{"compound": "Al₃PdRh₂Zr₃", "space_group": "P6̄2m, no. 189", "method": "GGA-PBEsol", "remark": "without LO-TO splitting", "highest zone-center phonon [cm⁻¹]": 331}